We ran r2SCAN+SOC on AlTaB (C2/c) and found that its electronic DOS in a window of about ±0.4 eV centered on the Fermi energy is 0.324 states/eV per atom.

When InNb4C2P (P-6m2) is calculated with rVV10, the electronic DOS in a window of about ±0.4 eV centered on the Fermi energy is 0.434 states/eV per atom.

When Al5PdY3 (P31m) is calculated with DFT-HSE06, the electronic DOS in a window of about ±0.4 eV centered on the Fermi energy is 0.249 states/eV per atom.

When Pb substituting for Ir (site 4 of 4) in monoclinic BaIrO3 (C2/m) (1 in 6) is calculated with MVS, the electronic DOS in a window of about ±0.4 eV centered on the Fermi energy is 0.336 states/eV per atom, the spin polarisation near the Fermi level is -32.14 %, the net μ_spin per cell is 2.952 Bohr magnetons and the highest spin moment of any atom is 0.855 Bohr magnetons.

We ran r2SCAN-L on Cu5Co3Ru2 (P-6m2) and found that its electronic DOS in a window of about ±0.4 eV centered on the Fermi energy is 0.770 states/eV per atom, its spin polarisation near the Fermi level is -10.64 % and its highest spin moment of any atom is 1.558 Bohr magnetons.

We ran HSE12s on nickel substituting for gold in Al3Au2Y3 (P31m) (1 in every 6 substituted) and found that its electronic DOS in a window of about ±0.4 eV centered on the Fermi energy is 0.512 states/eV per atom.

We ran HISS on a neutral Y vacancy in YAlSi (I41md) (30-atom cell) and found that its electronic DOS in a window of about ±0.4 eV centered on the Fermi energy is 0.229 states/eV per atom.

When Ta5Ti2C7 (R-3m) is calculated with DFT-r2SCAN, the electronic DOS in a window of about ±0.4 eV centered on the Fermi energy is 0.286 states/eV per atom.